Cu5ZnSi in Cmcm; r2SCAN meta-GGA; spectral width of the indefinite-permittivity range: 0.00 eV; ⟨ε_2^inter⟩ (800–2500 nm): 36
SrAuZn2Ge in I4mm; r2SCAN meta-GGA; occupation n_4p per Ge atom: 4.0; band center ε_4p − E_F of occupied Ge states: -2.64 eV